| Compound | Space group | Case | Functional | Separation between the most favourable binding site and the centre of the dislocation core [Å] |
|---|---|---|---|---|
| Ir | Fm-3m, #225 | Ru_Ir at the 60° 1/2⟨110⟩ dislocation, Burgers vector b = 1/2⟨110⟩, ξ = ⟨110⟩, glide on (111), linear defect density of 1 per 8.1 Å | PBEsol | 4.2 |